Simulation summary

| crystal | case | method | remark | result |
|---|---|---|---|---|
| 6-atom Pd cluster on TiN(111) terminated by a complete NH layer at the positions of the next N layer | lowest form found, unreacted with the surface | RPBE | the same calculation in r2SCAN+rVV10 missed its lab check; the program warned about an electronic state; a cluster changed between flat and heaped in this method; an idealized termination; the flat form isn't level | per-atom dissociation energy of the supported cluster into isolated adatoms 1.18 eV; single-atom removal energy, referenced to an isolated adatom on the surface 1.71 eV; cluster binding energy per atom with respect to atoms in vacuum (> 0 if bound) 1.71 eV; energy to split into supported clusters of 4 and 2 atoms 2.24 eV; energy to split into supported clusters of 3 and 3 atoms 2.23 eV |
| Zn3/H-Si(111), with one H on every top Si atom | lowest form found, unreacted with the surface | DFT-PBEsol | the same calculation in r2SCAN+rVV10 missed its lab check | per-atom dissociation energy of the supported cluster into isolated adatoms 0.25 eV; single-atom removal energy, referenced to an isolated adatom on the surface 0.55 eV; per-atom energy with the bulk metal as zero 1.26 eV; cluster binding energy per atom with respect to atoms in vacuum (> 0 if bound) 0.33 eV |
| Cu3 adsorbed on the α-cristobalite SiO₂(101) surface with 4.9 Si-H groups per nm² | lowest form found, unreacted with the surface | DFT-PBEsol | the same calculation in r2SCAN+rVV10 missed its lab check; rests on an intact structure that is metastable against reacting with the surface; the flat form may be barely stable, or a saddle | per-atom dissociation energy of the supported cluster into isolated adatoms 1.57 eV; single-atom removal energy, referenced to an isolated adatom on the surface 1.61 eV; per-atom energy with the bulk metal as zero 2.28 eV; cluster binding energy per atom with respect to atoms in vacuum (> 0 if bound) 1.79 eV |
| Pd_2/θ-TaN(0001)-Ta (clean surface, Ta-terminated) | lowest form found, unreacted with the surface | DFT-PBEsol | the same calculation in r2SCAN+rVV10 missed its lab check | per-atom dissociation energy of the supported cluster into isolated adatoms 0.00 eV; single-atom removal energy, referenced to an isolated adatom on the surface 0.00 eV; per-atom energy with the bulk metal as zero -0.98 eV; cluster binding energy per atom with respect to atoms in vacuum (> 0 if bound) 5.42 eV |